First-principles data

r2SCAN run on YB6 (#221) (remark: without LO-TO splitting) finished: highest optical phonon frequency at Γ = 1350 cm⁻¹
PET-MAD-S 1.6 (machine-learned potential) run on HfTiNbN3 (#44) (remark: without LO-TO splitting) finished: highest optical phonon frequency at Γ = 553 cm⁻¹